DFT results

Calculations on neutral Vac_Pt in Pt3Fe (space group P6_3/mmc, no. 194) (in the platinum-rich limit, using a cell of 24 atoms) with GGA-PBEsol yield a formation energy of 1.5 eV.
With PET-OMAD-S (machine-learned potential), we obtain for Al3Au2IrHf3 (space group P-62m, no. 189) (remark: without LO-TO splitting) a highest zone-center phonon of 363 cm-1.
Calculations on the (001) facet of zirconium tetrafluoride (ZrF4) (space group P2_1/c, no. 14) (11.5 Å thick) with MACE-MPA-0 (machine-learned potential) yield a surface energy of 0.4 J/m2.
With DFT-LDA, we obtain for Pb2GeBr6 (space group P-31m, no. 162) a hole mass (harmonic mean over directions) of 0.928 m_e.
With GGA-PBEsol, we obtain for neutral Vac_S (site 2 of 4) in AuAsS4 (space group P-1, no. 2) (vs. pure elements, 36 atoms/cell) (remark: doubtful: it includes the strain energy of another functional's geometry) a formation energy of 0.9 eV.
Calculations on PdAuAl4 (space group P4/mmm) with MACE-MPA-0 (machine-learned potential) yield a lowest optical phonon at the zone centre (negative if imaginary) of 98.30 cm⁻¹.
With r²SCAN, we obtain for a neutral H interstitial in Ca4Al3Si (space group Pmm2) (32-atom cell) a largest shift of a host atom of 0.070 Å.
Calculations on neutral Va_V in a sheet of CdVI4 (36 atoms per supercell) with WC yield a net spin moment of the cell of 13 μB and a largest spin moment on one atom of 2.842 μB.
With vdW-DF, we obtain for Pt_Ge in Co2MnGe (space group Fm-3m, no. 225) (on 1 of 8 sublattice sites) (remark: doubtful: it includes the strain energy of another functional's geometry) a substitution energy of 0.6 eV.
With SevenNet-0 (machine-learned potential), we obtain for Na5RuO4 (space group C2/m) a volume of 15 Å³/atom.
With v2-sregTM, we obtain for a nanosheet of SbGaSe2Te (space group Pm, no. 6) (1-layer slab) (remark: doubtful) an electron affinity of 4.9 eV.
With rVV10, we obtain for ZrW3S6Te2 (space group Imm2, no. 44) a formation energy of -0.8 eV/atom.
Calculations on MoTiW2Si4 (space group Pmm2, no. 25) with GGA-PBEsol yield a density of states within about 0.4 eV of the Fermi level of 0.528 states/eV per atom.
With HSE, we obtain for neutral K_i in SnCdK2S4 (space group C2, no. 5) (vs. pure elements, 32 atoms/cell) a formation energy of 0.3 eV.
With PBEsol+DMFT, we obtain for neutral Y_Au (site 2 of 2) in Au2RhY (space group I-4m2, no. 119) (32 atoms per supercell) a largest lasting moment of a d shell in the paramagnet of 0.052 μB and a largest instantaneous moment of a d shell of 1.159 μB.
Calculations on Ca substituting for Mg in MgZr4Cu (space group P4/mmm) (1 in 4) with GGA-PBEsol yield a substitution energy of 0.9 eV.
With GGA-PBEsol, we obtain for RuSr3Sb2O6 (space group P-3m1, no. 164) a volume of 15 Å³/atom.
With EAM (force field), we obtain for NiPt2Fe3 (space group C2/m, no. 12) a shear modulus (Hill average) of 42.52 GPa, a Young's modulus (Hill average) of 117.9 GPa, a Poisson's ratio (Hill average) of 0.386, a longitudinal speed of sound in a polycrystal of 4.023 km/s, a transverse speed of sound in a polycrystal of 1.733 km/s and an elastic Debye temperature of 254.3 K.
Calculations on a sheet of Ge2SeTe (space group Pmc21) (1 layer) with SCAN (remark: doubtful: it includes the strain energy of another functional's geometry) yield a formation energy of 0.0 eV/atom.
Calculations on Mg4ZnGa (space group P4/mmm) with HSE yield a computed band gap of 0.0 eV.
Calculations on WPd12Sn3 (space group P4/mmm) with HISS yield a density of states within about 0.4 eV of the Fermi level of 0.381 states/eV per atom.
Experiment gives TiCl3 (R-3) a formation enthalpy of -691 kJ/mol, or -1.79 eV/atom (α, BiI3 type). Calculations on alpha-titanium trichloride (space group R-3, no. 148) with rev-vdW-DF2 yield a formation energy of -1.8 eV/atom.
With rVV10, we obtain for a (110) film of NbPt4Pd2 (about 11 Å thick (on the ordered crystal's own axes)) a density of states within about 0.2 eV of the Fermi level of 0.732 states/eV per atom.
With HSE06+D3, we obtain for a nanosheet of Sn5S6Se4 (space group C2/m, no. 12) (2 ML) an electron affinity of 5.0 eV.
Calculations on Ru2SrO6 (space group P-31m, no. 162) with PBEsol+DMFT yield a largest lasting moment of a d shell in the paramagnet of 0.802 μB and a largest instantaneous moment of a d shell of 1.860 μB.
With HSE12, we obtain for a (110) film of Sc3RuAg2 (about 9 Å thick (on the ordered crystal's own axes), with Cd for the outermost Ag) a computed band gap of 0.0 eV.
With GGA-PBEsol, we obtain for Ti2CaO4 (space group Cmcm, no. 63) (remark: doubtful: the average over energy may be far from the value at the Fermi level itself, and can even change the other way) a density of states within about 0.4 eV of the Fermi level of 0.412 states/eV per atom.
With GGA-PBEsol, we obtain for SnZn5Y6 (space group Immm, no. 71) a formation energy of -0.4 eV/atom.
Calculations on Au_Cd in GaCd2LiS4 (space group I-42m, no. 121) (on 1 of 8 sublattice sites) with GGA-PBEsol (remark: doubtful) yield a net spin moment of the cell of 0.331 μB and a largest spin moment on one atom of 0.089 μB.
Calculations on NiVGe (space group P2_1/m, no. 11) with N12 yield a computed band gap of 0.0 eV.
With r²SCAN, we obtain for scheelite-type yttrium orthovanadate(101) surface (13.7 Å thick) an electron affinity of 2.8 eV.
With rMS-RPBEl, we obtain for Li_Ga in niobium gallium carbide MAX phase (space group P6_3/mmc, no. 194) (on 1 of 8 sublattice sites) (remark: doubtful: it includes the strain energy of another functional's geometry) a substitution energy of 1.6 eV.